Si dangling bond (backed by three N) with added Cl near the interface of SiO2 on Si3N4 (model 2), 2.3 Å into the a-Si₃N₄ from interface 1 by r2SCAN meta-GGA (remark: one site in one model; shallow levels aren't counted; a lower structure may be missing) -> lowest-formation-energy charge state across the whole amorphous Si₃N₄ band gap 0.00 e